Simulation summary

indium(III) telluride [I4$_1$md, No. 109], In$_{i}$ by r²SCAN+rVV10 with HSE06 band edges (remark: further charges may be stable) => (1+/0) level relative to the valence band maximum 1.85 eV, (1+/0) level's depth below the conduction band minimum 0.06 eV
monoclinic strontium zinc tungstate, H$_{i}$ by r²SCAN with HSE06 band edges (remark: The perfect crystal gains by a distortion that a defect or a carrier set off in another calculation, so it is probably unstable at 0 K, and these numbers are for the undistorted form) => (1+/0) level relative to the valence band maximum 3.66 eV, (1+/0) level's depth below the conduction band minimum 0.92 eV